Relaxed structures from a DFT study of N on Si's site at the intrinsic stacking fault on (111) in Si (Fd-3m)

They can include metastable forms and reference structures, such as a clean host or a free molecule. Learned potentials proposed many of the starting structures, and made any amorphous part.

A guest at one site (NSi191, net moment 1 μB), relaxed in r2SCAN:
192
Lattice="11.5496 -6.6682 0 0 13.3363 0 0 0 25.1894" pbc="T T T"
Si 9.622 -3.328 2.34
Si 0 0 2.33
Si 3.857 -0.001 2.34
Si 7.7 0 2.346
Si 1.928 3.34 2.34
Si 9.621 3.329 2.34
Si 3.85 6.668 2.346
Si 7.694 6.668 2.34
Si 1.929 9.997 2.34
Si 5.782 -3.338 2.353
Si 5.768 3.33 2.353
Si 0 6.676 2.353
Si 7.71 -4.451 3.141
Si 1.93 -1.114 3.103
Si 5.779 -1.115 3.136
Si 9.626 -1.107 3.136
Si 0 2.228 3.103
Si 3.84 2.217 3.141
Si 7.696 2.221 3.136
Si 1.925 5.562 3.136
Si 5.771 5.554 3.136
Si 9.62 5.554 3.103
Si 0 8.902 3.141
Si 3.855 8.889 3.136
Si 7.715 -4.454 5.506
Si 1.927 -1.112 5.45
Si 5.779 -1.117 5.496
Si 9.628 -1.106 5.496
Si 0 2.224 5.45
Si 3.836 2.214 5.506
Si 7.694 2.222 5.496
Si 1.923 5.562 5.496
Si 5.772 5.551 5.496
Si 9.624 5.556 5.45
Si 0 8.907 5.506
Si 3.857 8.89 5.496
Si 9.655 -5.574 6.263
Si 3.846 -2.22 6.269
Si 7.71 -2.23 6.281
Si 1.895 1.094 6.263
Si 5.764 1.106 6.281
Si 9.626 1.123 6.281
Si 0 4.44 6.269
Si 3.841 4.438 6.281
Si 7.705 4.448 6.269
Si 1.924 7.791 6.281
Si 5.786 7.775 6.281
Si 0 11.148 6.263
Si 9.961 -5.751 8.601
Si 7.763 -2.283 8.635
Si 3.863 -2.23 8.627
Si 1.59 0.918 8.601
Si 5.691 1.087 8.635
Si 9.646 1.196 8.635
Si 3.787 4.385 8.635
Si 7.687 4.438 8.627
Si 0 4.46 8.627
Si 5.859 7.755 8.635
Si 1.905 7.864 8.635
Si 0 11.501 8.601
N 0 0 8.841
Si 9.72 -3.461 9.408
Si 5.796 -3.346 9.414
Si 3.693 -0.019 9.408
Si 7.7 0 9.409
Si 1.83 3.207 9.408
Si 5.754 3.322 9.414
Si 9.687 3.479 9.408
Si 7.857 6.649 9.408
Si 0 6.692 9.414
Si 3.85 6.668 9.409
Si 1.863 10.148 9.408
Si 5.776 -3.335 11.787
Si 9.639 -3.347 11.782
Si 3.832 -0.006 11.782
Si 7.7 0 11.782
Si 1.911 3.321 11.782
Si 5.774 3.333 11.787
Si 9.629 3.353 11.782
Si 0 6.67 11.787
Si 3.85 6.668 11.782
Si 7.718 6.662 11.782
Si 1.922 10.021 11.782
Si 0 0 11.917
Si 9.619 -5.553 12.607
Si 3.85 -2.223 12.585
Si 7.709 -2.227 12.567
Si 1.932 1.115 12.608
Si 5.767 1.106 12.567
Si 9.624 1.121 12.567
Si 0 4.445 12.585
Si 3.842 4.441 12.567
Si 7.701 4.446 12.585
Si 1.926 7.789 12.567
Si 5.783 7.774 12.567
Si 0 11.106 12.608
Si 7.704 -2.224 14.946
Si 5.772 1.108 14.946
Si 9.624 1.115 14.946
Si 3.846 4.444 14.946
Si 1.926 7.783 14.946
Si 5.778 7.777 14.946
Si 9.622 -5.555 14.981
Si 3.851 -2.223 14.959
Si 1.928 1.113 14.981
Si 0 4.446 14.959
Si 7.699 4.445 14.959
Si 0 11.11 14.981
Si 5.779 -3.336 15.739
Si 7.7 0 15.736
Si 5.772 3.332 15.739
Si 0 6.672 15.739
Si 3.85 6.668 15.736
Si 9.625 -3.33 15.753
Si 0 0 15.759
Si 3.854 -0.002 15.753
Si 1.926 3.339 15.753
Si 9.621 3.332 15.753
Si 7.696 6.666 15.753
Si 1.929 10 15.753
Si 5.777 -3.335 18.098
Si 9.625 -3.331 18.108
Si 0 0 18.113
Si 3.853 -0.002 18.108
Si 7.7 0 18.096
Si 1.925 3.337 18.108
Si 5.773 3.333 18.098
Si 9.623 3.333 18.108
Si 0 6.67 18.098
Si 3.85 6.668 18.096
Si 7.698 6.666 18.108
Si 1.928 10.001 18.108
Si 7.7 -4.445 18.888
Si 1.927 -1.113 18.893
Si 5.778 -1.113 18.887
Si 9.625 -1.108 18.887
Si 0 2.225 18.893
Si 3.851 2.223 18.888
Si 7.697 2.221 18.887
Si 1.925 5.56 18.887
Si 5.772 5.555 18.887
Si 9.623 5.556 18.893
Si 0 8.89 18.888
Si 3.853 8.889 18.887
Si 7.699 -4.445 21.246
Si 1.927 -1.113 21.25
Si 5.776 -1.112 21.245
Si 9.625 -1.11 21.245
Si 0 2.225 21.25
Si 3.851 2.223 21.246
Si 7.699 2.222 21.245
Si 1.926 5.558 21.245
Si 5.774 5.556 21.245
Si 9.623 5.556 21.25
Si 0 8.889 21.246
Si 3.851 8.89 21.245
Si 9.624 -5.556 22.032
Si 3.853 -2.224 22.034
Si 7.7 -2.222 22.031
Si 1.927 1.112 22.032
Si 5.776 1.111 22.031
Si 9.625 1.111 22.031
Si 0 4.448 22.034
Si 3.85 4.446 22.031
Si 7.697 4.444 22.034
Si 1.926 7.779 22.031
Si 5.775 7.779 22.031
Si 0 11.112 22.032
Si 9.623 -5.555 24.389
Si 3.853 -2.225 24.393
Si 7.699 -2.222 24.388
Si 1.928 1.113 24.389
Si 5.777 1.112 24.388
Si 9.625 1.109 24.388
Si 0 4.449 24.393
Si 3.852 4.447 24.388
Si 7.697 4.443 24.393
Si 1.926 7.777 24.388
Si 5.773 7.78 24.388
Si 0 11.111 24.389
Si 5.779 -3.336 25.182
Si 9.623 -3.331 25.173
Si 0 0 25.166
Si 3.854 0.001 25.173
Si 7.7 0 25.177
Si 1.928 3.337 25.173
Si 5.772 3.332 25.182
Si 9.624 3.33 25.173
Si 0 6.672 25.182
Si 3.85 6.668 25.177
Si 7.696 6.669 25.173
Si 1.927 9.998 25.173

A guest at one site (NSi191, net moment 1 μB), relaxed in r2SCAN:
192
Lattice="11.5496 -6.6682 0 0 13.3363 0 0 0 25.1894" pbc="T T T"
Si 5.799 -3.334 0.001
Si 0.012 6.689 0.001
Si 9.648 -3.324 2.347
Si 0.018 0.01 2.339
Si 7.718 0.009 2.338
Si 5.803 3.35 2.326
Si 9.648 3.347 2.341
Si 3.867 6.679 2.338
Si 7.723 6.682 2.341
Si 1.945 10.017 2.347
Si 5.817 -3.339 2.371
Si 3.87 0.008 2.35
Si 1.942 3.347 2.35
Si 0.018 6.706 2.371
Si 1.938 -1.1 3.138
Si 5.799 -1.108 3.134
Si 9.645 -1.097 3.13
Si 0.017 2.228 3.138
Si 3.882 2.241 3.113
Si 7.722 2.234 3.12
Si 1.941 5.576 3.134
Si 5.796 5.571 3.12
Si 9.644 5.567 3.124
Si 3.872 8.901 3.13
Si 7.752 -4.452 3.182
Si 0.021 8.939 3.182
Si 1.937 -1.088 5.501
Si 5.805 -1.113 5.493
Si 9.65 -1.095 5.486
Si 0.026 2.221 5.501
Si 7.728 2.234 5.478
Si 3.901 2.252 5.467
Si 1.939 5.583 5.493
Si 5.799 5.575 5.478
Si 9.642 5.567 5.481
Si 3.877 8.905 5.486
Si 7.785 -4.468 5.568
Si 0.024 8.976 5.568
Si 1.979 1.142 6.239
Si 3.865 -2.21 6.267
Si 7.738 -2.225 6.285
Si 5.81 1.116 6.262
Si 9.654 1.132 6.273
Si 0.019 4.452 6.267
Si 3.872 4.473 6.262
Si 7.715 4.454 6.271
Si 1.942 7.813 6.285
Si 5.808 7.794 6.273
Si 9.727 -5.614 6.404
Si 0.002 11.23 6.404
Si 7.775 -2.295 8.636
Si 3.857 -2.212 8.618
Si 5.831 1.097 8.614
Si 9.656 1.127 8.623
Si 2.101 1.212 8.558
Si 0.013 4.446 8.618
Si 7.682 4.435 8.627
Si 3.866 4.5 8.614
Si 5.804 7.798 8.623
Si 1.9 7.88 8.636
Si 11.416 4.757 8.82
Si 9.828 7.507 8.82
Si 9.723 -3.474 9.429
Si 5.792 -3.325 9.409
Si 3.905 0.001 9.394
Si 7.759 -0.036 9.412
Si 5.766 3.329 9.407
Si 1.953 3.381 9.394
Si 9.612 3.351 9.424
Si 7.708 6.648 9.424
Si 0.017 6.678 9.409
Si 3.849 6.737 9.412
Si 1.854 10.156 9.429
N 11.039 6.373 9.624
Si 11.39 6.576 11.417
Si 9.62 -3.344 11.786
Si 3.833 -0.003 11.755
Si 7.681 -0.017 11.781
Si 11.533 -0.008 11.78
Si 1.914 3.32 11.755
Si 5.763 3.327 11.778
Si 9.587 3.301 11.788
Si 3.826 6.66 11.781
Si 7.653 6.651 11.788
Si 1.914 10.002 11.786
Si 5.76 9.991 11.78
Si 1.808 1.044 12.371
Si 11.513 4.448 12.502
Si 9.609 7.746 12.502
Si 7.686 -2.237 12.57
Si 11.546 -2.233 12.565
Si 5.753 1.106 12.565
Si 9.602 1.086 12.58
Si 3.835 4.429 12.565
Si 7.68 4.434 12.585
Si 1.906 7.774 12.57
Si 5.742 7.772 12.58
Si 3.839 11.115 12.565
Si 1.871 1.08 14.81
Si 7.694 -2.233 14.943
Si 11.544 -2.226 14.936
Si 5.76 1.104 14.938
Si 9.613 1.103 14.949
Si 3.836 4.436 14.938
Si 11.531 4.464 14.896
Si 1.913 7.779 14.942
Si 5.762 7.773 14.949
Si 9.631 7.754 14.896
Si 3.844 11.11 14.936
Si 7.683 4.435 14.952
Si 9.622 -3.356 15.709
Si 3.81 0.006 15.685
Si 7.686 -0.008 15.734
Si 11.541 -0.005 15.734
Si 1.911 3.296 15.685
Si 5.759 3.325 15.735
Si 9.621 3.334 15.719
Si 3.836 6.66 15.734
Si 7.698 6.665 15.719
Si 11.542 6.664 15.718
Si 1.905 10.01 15.709
Si 5.766 9.997 15.734
Si 9.623 -3.345 18.073
Si 0 0 18.081
Si 3.831 0.006 18.057
Si 7.694 -0.004 18.089
Si 11.546 -0.004 18.089
Si 1.921 3.314 18.057
Si 5.769 3.33 18.09
Si 9.627 3.334 18.079
Si 3.844 6.664 18.089
Si 7.701 6.67 18.079
Si 1.915 10.006 18.073
Si 5.769 10.001 18.088
Si 5.759 -1.108 18.861
Si 9.621 -1.12 18.868
Si -0.001 2.221 18.872
Si 3.843 2.219 18.869
Si 7.7 2.223 18.87
Si 11.548 2.221 18.872
Si 1.921 5.541 18.861
Si 5.775 5.557 18.87
Si 9.626 5.557 18.868
Si 3.841 8.892 18.868
Si 7.698 8.89 18.872
Si 1.923 12.225 18.872
Si 7.704 -4.443 21.232
Si 1.933 -1.109 21.236
Si 5.772 -1.107 21.226
Si 9.628 -1.113 21.231
Si 0.006 2.228 21.236
Si 3.852 2.224 21.23
Si 7.706 2.226 21.232
Si 1.928 5.552 21.226
Si 5.781 5.56 21.232
Si 9.633 5.561 21.229
Si 0.005 8.893 21.232
Si 3.851 8.894 21.231
Si 9.631 -5.553 22.02
Si 3.857 -2.222 22.031
Si 7.7 -2.219 22.018
Si 1.931 1.114 22.025
Si 5.779 1.114 22.018
Si 9.631 1.112 22.019
Si 3.855 4.447 22.018
Si 0.004 4.451 22.031
Si 7.709 4.451 22.019
Si 1.929 7.778 22.018
Si 5.779 7.784 22.019
Si 0.007 11.117 22.02
Si 9.639 -5.548 24.38
Si 3.869 -2.221 24.396
Si 7.711 -2.217 24.381
Si 1.938 1.118 24.386
Si 5.786 1.117 24.38
Si 9.637 1.118 24.381
Si 0.012 4.461 24.396
Si 3.861 4.452 24.38
Si 7.718 4.456 24.379
Si 1.936 7.786 24.381
Si 5.787 7.787 24.381
Si 0.015 11.121 24.38
Si 9.637 -3.327 25.174
Si 0.013 0.007 25.169
Si 3.863 0.005 25.177
Si 7.712 0.006 25.168
Si 1.936 3.342 25.177
Si 5.792 3.344 25.159
Si 9.642 3.341 25.17
Si 3.862 6.675 25.168
Si 7.714 6.679 25.17
Si 1.938 10.008 25.174

A guest at one site (NSi191, net moment 0.9 μB), relaxed in r2SCAN:
192
Lattice="11.5496 -6.6682 0 0 13.3363 0 0 0 25.1894" pbc="T T T"
Si 9.628 -3.334 2.347
Si 0.002 -0.001 2.335
Si 3.853 -0.003 2.347
Si 7.702 -0.001 2.34
Si 1.926 3.334 2.347
Si 9.625 3.333 2.347
Si 3.852 6.667 2.34
Si 7.702 6.665 2.347
Si 1.929 10.001 2.347
Si 5.794 -3.345 2.361
Si 5.761 3.323 2.361
Si 0.002 6.686 2.361
Si 1.926 -1.112 3.126
Si 5.781 -1.116 3.131
Si 9.628 -1.108 3.131
Si 0.002 2.22 3.126
Si 7.697 2.22 3.131
Si 1.926 5.56 3.131
Si 5.773 5.552 3.131
Si 9.629 5.556 3.126
Si 3.857 8.888 3.131
Si 7.724 -4.459 3.166
Si 3.83 2.209 3.166
Si 0.002 8.915 3.166
Si 7.741 -4.47 5.544
Si 1.921 -1.109 5.483
Si 5.781 -1.119 5.49
Si 9.63 -1.106 5.49
Si 0.002 2.214 5.483
Si 3.813 2.199 5.544
Si 7.694 2.221 5.49
Si 5.773 5.549 5.49
Si 1.924 5.562 5.49
Si 9.633 5.559 5.483
Si 0.002 8.935 5.544
Si 3.86 8.889 5.49
Si 3.85 -2.223 6.267
Si 7.712 -2.23 6.278
Si 5.766 1.104 6.278
Si 9.627 1.122 6.278
Si 0.002 4.442 6.267
Si 3.842 4.438 6.278
Si 7.704 4.445 6.267
Si 1.927 7.79 6.278
Si 5.788 7.772 6.278
Si 9.686 -5.592 6.351
Si 1.868 1.076 6.351
Si 0.002 11.181 6.351
Si 7.747 -2.264 8.629
Si 3.863 -2.23 8.62
Si 5.72 1.091 8.629
Si 9.639 1.169 8.629
Si 3.807 4.404 8.629
Si 7.692 4.438 8.62
Si 0.002 4.456 8.62
Si 1.915 7.837 8.629
Si 5.834 7.759 8.629
Si 9.894 -5.712 8.733
Si 1.66 0.956 8.733
Si 0.003 11.421 8.733
Si 9.692 -3.417 9.411
Si 5.794 -3.345 9.407
N 0.003 -0.001 9.392
Si 3.749 -0.017 9.411
Si 7.702 -0.001 9.409
Si 1.863 3.251 9.411
Si 5.761 3.323 9.407
Si 9.665 3.43 9.411
Si 0.002 6.686 9.407
Si 3.852 6.667 9.408
Si 7.805 6.652 9.411
Si 1.889 10.098 9.411
Si 0.002 -0.001 11.448
Si 5.777 -3.335 11.778
Si 9.631 -3.335 11.774
Si 3.851 -0.005 11.773
Si 7.702 -0.001 11.779
Si 1.923 3.334 11.773
Si 5.777 3.333 11.778
Si 9.624 3.336 11.773
Si 0.002 6.667 11.778
Si 3.852 6.667 11.779
Si 7.704 6.663 11.774
Si 1.93 10.005 11.774
Si 9.673 -5.585 12.471
Si 1.881 1.084 12.471
Si 0.002 11.165 12.471
Si 3.852 -2.224 12.571
Si 7.703 -2.226 12.566
Si 5.775 1.11 12.566
Si 9.628 1.112 12.566
Si 0.002 4.444 12.571
Si 3.851 4.442 12.566
Si 7.702 4.444 12.571
Si 1.926 7.78 12.566
Si 5.779 7.778 12.566
Si 9.655 -5.574 14.877
Si 3.856 -2.226 14.941
Si 7.706 -2.226 14.94
Si 1.899 1.094 14.877
Si 5.773 1.108 14.94
Si 9.627 1.115 14.94
Si 0.002 4.448 14.941
Si 3.848 4.442 14.94
Si 7.699 4.442 14.941
Si 1.927 7.783 14.94
Si 5.781 7.776 14.94
Si 0.002 11.145 14.877
Si 9.632 -3.353 15.707
Si 5.78 -3.337 15.731
Si 0.002 -0.001 15.726
Si 3.835 0.003 15.707
Si 7.702 -0.001 15.73
Si 1.923 3.315 15.707
Si 5.774 3.331 15.731
Si 9.64 3.345 15.707
Si 0.002 6.671 15.731
Si 3.852 6.667 15.73
Si 7.719 6.672 15.707
Si 1.915 10.014 15.707
Si 5.777 -3.335 18.087
Si 9.628 -3.345 18.072
Si 0.002 -0.001 18.087
Si 3.844 0.003 18.072
Si 7.702 -0.001 18.087
Si 1.926 3.323 18.072
Si 5.777 3.333 18.087
Si 9.635 3.338 18.072
Si 0.002 6.667 18.087
Si 3.852 6.667 18.087
Si 7.711 6.671 18.072
Si 1.919 10.007 18.072
Si 7.703 -4.447 18.871
Si 1.927 -1.112 18.874
Si 5.771 -1.109 18.867
Si 9.627 -1.12 18.867
Si 0.002 2.221 18.874
Si 3.851 2.221 18.871
Si 7.708 2.225 18.867
Si 1.927 5.549 18.867
Si 5.783 5.559 18.867
Si 9.627 5.556 18.874
Si 0.002 8.891 18.871
Si 3.846 8.893 18.867
Si 7.702 -4.447 21.232
Si 1.929 -1.113 21.236
Si 5.774 -1.111 21.23
Si 9.627 -1.116 21.23
Si 0.002 2.223 21.236
Si 3.852 2.221 21.232
Si 7.705 2.223 21.23
Si 1.927 5.552 21.23
Si 5.78 5.557 21.23
Si 9.626 5.555 21.236
Si 0.002 8.89 21.232
Si 3.849 8.892 21.23
Si 9.626 -5.558 22.023
Si 3.854 -2.225 22.029
Si 7.7 -2.224 22.019
Si 1.928 1.11 22.023
Si 5.778 1.112 22.019
Si 9.628 1.108 22.019
Si 0.002 4.446 22.029
Si 3.854 4.444 22.019
Si 7.701 4.443 22.029
Si 1.926 7.776 22.019
Si 5.776 7.78 22.019
Si 0.002 11.112 22.023
Si 9.626 -5.558 24.383
Si 3.857 -2.227 24.393
Si 7.702 -2.224 24.382
Si 1.928 1.111 24.383
Si 5.777 1.11 24.382
Si 9.627 1.11 24.382
Si 0.002 4.449 24.393
Si 3.852 4.444 24.382
Si 7.698 4.441 24.393
Si 1.927 7.778 24.382
Si 5.777 7.779 24.382
Si 0.002 11.111 24.383
Si 5.785 -3.34 25.184
Si 9.626 -3.335 25.174
Si 0.002 -0.001 25.167
Si 3.853 -0.001 25.174
Si 7.702 -0.001 25.169
Si 1.929 3.333 25.174
Si 5.769 3.328 25.184
Si 9.627 3.331 25.174
Si 0.002 6.676 25.184
Si 3.852 6.667 25.169
Si 7.701 6.668 25.174
Si 1.927 10 25.174

A guest at one site (NSi191, net moment 1 μB), relaxed in r2SCAN:
192
Lattice="11.5496 -6.6682 0 0 13.3363 0 0 0 25.1894" pbc="T T T"
Si 5.777 -3.335 2.339
Si 9.617 -3.329 2.32
Si 3.853 -0.002 2.317
Si 7.702 -0.001 2.339
Si 1.925 3.338 2.317
Si 5.783 3.339 2.32
Si 9.623 3.333 2.339
Si 0 6.67 2.339
Si 3.85 6.67 2.339
Si 7.698 6.668 2.339
Si 11.547 6.667 2.317
Si 1.925 9.993 2.32
Si 7.703 -4.447 3.127
Si 11.545 -4.443 3.082
Si 5.773 -1.11 3.119
Si 9.628 -1.113 3.127
Si 3.855 2.226 3.082
Si 7.697 2.222 3.127
Si 1.925 5.555 3.119
Si 5.772 5.555 3.127
Si 9.627 5.558 3.119
Si 0.001 8.894 3.127
Si 3.85 8.894 3.127
Si 1.925 12.22 3.082
Si 11.542 -4.441 5.431
Si 3.858 2.227 5.431
Si 1.925 12.216 5.431
Si 7.706 -4.447 5.49
Si 5.766 -1.106 5.478
Si 9.629 -1.115 5.49
Si 7.694 2.221 5.49
Si 1.925 5.546 5.478
Si 5.771 5.553 5.49
Si 9.634 5.562 5.478
Si 0.002 8.897 5.49
Si 3.849 8.897 5.49
Si 1.925 1.112 6.082
Si 9.646 -5.551 6.265
Si 3.835 -2.207 6.265
Si 7.692 -2.218 6.26
Si 5.754 1.117 6.265
Si 9.625 1.112 6.268
Si 0.006 4.425 6.265
Si 3.845 4.425 6.265
Si 7.708 4.45 6.26
Si 1.925 7.771 6.26
Si 5.775 7.78 6.268
Si 0.016 11.129 6.265
Si 9.785 -5.534 8.622
Si 7.674 -2.208 8.613
Si 3.75 -2.095 8.622
Si 5.615 1.135 8.622
Si 9.625 1.112 8.624
Si 0.061 4.295 8.622
Si 3.79 4.295 8.622
Si 7.726 4.46 8.613
Si 1.925 7.75 8.613
Si 5.775 7.78 8.624
Si 0.1 11.241 8.622
N 1.925 1.112 9.137
Si 5.709 -3.27 9.397
Si 9.607 -3.324 9.401
Si 7.612 0.026 9.397
Si 0.344 0.198 9.424
Si 3.507 0.198 9.424
Si 1.925 2.938 9.424
Si 5.793 3.345 9.401
Si 9.691 3.398 9.397
Si 0.022 6.579 9.397
Si 3.828 6.579 9.397
Si 7.789 6.694 9.397
Si 1.925 9.982 9.401
Si 5.764 -3.323 11.77
Si 9.622 -3.332 11.775
Si 0.034 0.019 11.783
Si 3.817 0.019 11.783
Si 7.685 0.004 11.77
Si 1.925 3.296 11.783
Si 5.778 3.336 11.775
Si 9.636 3.345 11.77
Si 0.004 6.654 11.77
Si 3.846 6.654 11.77
Si 7.715 6.672 11.77
Si 1.925 9.999 11.775
Si 9.625 1.112 12.547
Si 5.775 7.78 12.547
Si 9.637 -5.555 12.565
Si 3.843 -2.213 12.565
Si 7.695 -2.22 12.563
Si 5.763 1.113 12.565
Si 0.005 4.434 12.565
Si 3.845 4.434 12.565
Si 7.705 4.449 12.563
Si 1.925 7.774 12.563
Si 0.008 11.124 12.565
Si 1.925 1.112 12.659
Si 9.63 -5.556 14.941
Si 3.847 -2.219 14.941
Si 7.698 -2.222 14.938
Si 5.77 1.112 14.941
Si 9.625 1.112 14.928
Si 0.002 4.441 14.941
Si 3.848 4.441 14.941
Si 7.702 4.447 14.938
Si 1.925 7.778 14.938
Si 5.775 7.78 14.928
Si 0.003 11.117 14.941
Si 1.925 1.112 15.008
Si 9.624 -3.333 15.731
Si 7.7 0.002 15.725
Si 11.548 -0.001 15.725
Si 5.776 3.335 15.731
Si 9.627 3.334 15.725
Si 3.852 6.667 15.725
Si 7.7 6.67 15.725
Si 1.925 10.001 15.731
Si 5.773 10.002 15.725
Si 3.857 -0.004 15.752
Si 1.925 3.342 15.752
Si 11.543 6.664 15.752
Si 5.774 -3.335 18.083
Si 9.624 -3.333 18.088
Si 3.855 -0.002 18.103
Si 7.7 0.001 18.083
Si 1.925 3.34 18.103
Si 5.776 3.335 18.088
Si 9.626 3.333 18.083
Si -0.001 6.668 18.083
Si 3.851 6.668 18.083
Si 7.7 6.669 18.083
Si 11.545 6.666 18.103
Si 1.925 10.001 18.088
Si 7.699 -4.445 18.872
Si 11.548 -4.444 18.878
Si 5.78 -1.114 18.876
Si 9.624 -1.11 18.872
Si 3.852 2.224 18.878
Si 7.701 2.223 18.872
Si 1.925 5.562 18.876
Si 5.776 5.558 18.872
Si 9.62 5.554 18.876
Si 0 8.89 18.872
Si 3.851 8.89 18.872
Si 1.925 12.223 18.878
Si 7.698 -4.445 21.23
Si 11.548 -4.444 21.235
Si 5.777 -1.112 21.232
Si 9.624 -1.11 21.23
Si 3.852 2.224 21.235
Si 7.702 2.223 21.23
Si 1.925 5.559 21.232
Si 5.776 5.558 21.23
Si 9.623 5.556 21.232
Si 0 8.889 21.23
Si 3.851 8.889 21.23
Si 1.925 12.223 21.235
Si 3.852 -2.225 22.017
Si 7.699 -2.222 22.017
Si 1.925 1.112 22.016
Si 5.778 1.111 22.017
Si 9.625 1.112 22.02
Si -0.001 4.448 22.017
Si 3.851 4.448 22.017
Si 7.701 4.446 22.017
Si 11.548 4.443 22.017
Si 1.925 7.779 22.017
Si 5.775 7.78 22.02
Si 9.622 7.779 22.017
Si 9.621 -5.556 24.374
Si 7.696 -2.22 24.374
Si 11.547 -2.219 24.374
Si 1.925 1.112 24.373
Si 5.779 1.112 24.374
Si 9.625 1.112 24.379
Si 3.853 4.449 24.374
Si 7.704 4.448 24.374
Si 11.548 4.442 24.374
Si 1.925 7.775 24.374
Si 5.775 7.78 24.379
Si 3.852 11.11 24.374
Si 5.776 -3.335 25.167
Si 9.62 -3.331 25.155
Si 3.853 -0.001 25.152
Si 7.701 0 25.167
Si 1.925 3.337 25.152
Si 5.78 3.337 25.155
Si 9.624 3.333 25.167
Si 0 6.67 25.167
Si 3.851 6.67 25.167
Si 7.699 6.668 25.167
Si 11.547 6.667 25.152
Si 1.925 9.996 25.155
